First-principles data

We ran LAK on r2SCAN geometries on an In atom (bonded to 5 O and 1 H; to 6 O without the defect; 2.02 Å from the defect) at an O vacancy holding one H (charge +1; as H on metal; the missing O was bonded to 2 In and 1 Ga; nearest metals Ga at 1.9 Å, In at 2.0 Å, In at 2.4 Å, Ga at 3.3 Å and Zn at 3.4 Å) in amorphous InGaZnO4 generated with a cooling rate of 3 K/ps (remark: such values missed their lab check, which had only other elements; a learned potential made the glass) and found that its ¹¹⁵In quadrupolar coupling constant C_Q is -153 MHz.